Calculated properties

Crystal  Symmetry  Theory  Result
Li4Pt3Si  R32  HSE06+SOC  undoped conductivity σ along lattice vector a divided by scattering time τ at room temperature 200 ×10¹⁸ per Ω m s; undoped conductivity σ along lattice vector a divided by scattering time τ at 600 K 210 ×10¹⁸ per Ω m s; undoped conductivity σ along lattice vector a divided by scattering time τ at 900 K 210 ×10¹⁸ per Ω m s; undoped conductivity σ along lattice vector c divided by scattering time τ at room temperature 180 ×10¹⁸ per Ω m s; undoped conductivity σ along lattice vector c divided by scattering time τ at 600 K 170 ×10¹⁸ per Ω m s; undoped conductivity σ along lattice vector c divided by scattering time τ at 900 K 170 ×10¹⁸ per Ω m s
ZnGa2SiAs4  I-42m, tetragonal  r2SCAN+SOC  undoped conductivity σ along lattice vector a divided by scattering time τ at 600 K 4.3e-05 ×10¹⁸ per Ω m s; undoped conductivity σ along lattice vector a divided by scattering time τ at 900 K 0.0045 ×10¹⁸ per Ω m s; undoped conductivity σ along lattice vector c divided by scattering time τ at 600 K 4e-05 ×10¹⁸ per Ω m s; undoped conductivity σ along lattice vector c divided by scattering time τ at 900 K 0.0040 ×10¹⁸ per Ω m s
Ba2WS5 (barium tungsten sulfide)  I4mm, tetragonal  HSE06+SOC  σ/τ at zero doping and T = 600 K 4.1e-05 ×10¹⁸ per Ω m s; σ/τ at zero doping and T = 900 K 0.0037 ×10¹⁸ per Ω m s
orthorhombic BaSi2  Pnma, orthorhombic  HSE06+SOC  σ/τ at zero doping and T = 600 K 2.8e-05 ×10¹⁸ per Ω m s; σ/τ at zero doping and T = 900 K 0.0033 ×10¹⁸ per Ω m s